DFT results

Calculations on HOAc-aided hydrolytic cleavage of Si-O in SiF3-OSiH3 in water, SiF3-OSiH3 being a cluster model of SiO2 (3 extra explicit H2O, [etchant] = 1 M, associative pathway) with PBE0-D3(BJ)/SMD//B3LYP-D4 (remark: this method missed its lab check) yield a Gibbs free energy of the fourth transition state (Si-O bond cleavage) relative to the separated reactants at 25 °C of 33.1 kJ mol⁻¹ and a relative free energy of the product complex (PC) at 25 °C, with the sum of the isolated reactants set to zero of 19.9 kJ mol⁻¹. With r2SCAN+rVV10 with HSE06 band edges, we obtain for Al-site Cr in Al4Sb3As [P-43m, No. 215] (alloy with an ordered atomic arrangement) (remark: spin-orbit coupling matters here, and is left out; less sure for a partly filled d or f shell; this method missed its lab check) a donor level (+/0) above E_v of 0.22 eV, a donor ionization energy (+/0) of 1.21 eV, an acceptor ionization energy (0/-) of 0.96 eV and an acceptor level (0/-) below E_c of 0.46 eV.